First-principles data

LDA on r2SCAN+rVV10 geometries predicts that a freestanding (100)-oriented tetragonal Hf0.5Zr0.5O2 (P42/nmc) thin film with a thickness of 4 cation layers (indexed with a = 3.6 Å, b = 3.6 Å, c = 5.2 Å, alternating Hf/Zr layers, no adsorbates) (remark: not checked against measurements) has an E(parent bulk) − E(monoclinic P21/c bulk) of 84.5 meV per cation.
PBEsol on r2SCAN+rVV10 geometries gives a freestanding HfO2 membrane with (101) faces and 8 cation layers, derived from the polar oIII polymorph (Pca2_1) (polar axis [001], F-substituted surfaces, 3 O per 36 Å² on each face exchanged for 2 F apiece) (remark: not checked against measurements) an E(parent bulk) − E(monoclinic P21/c bulk) of 60.0 meV per cation.
r2SCAN on r2SCAN+rVV10 geometries predicts that a freestanding ZrO2 membrane with (001) faces and 6 cation layers, derived from the polar oIII polymorph (Pca2_1) ([001] polar axis, two-sided HF adsorption, 2 per side per 27 Å² cell, sides defined by the as-cut polarization) (remark: not checked against measurements) has an E(parent bulk) − E(monoclinic P21/c bulk) of 50.0 meV per cation.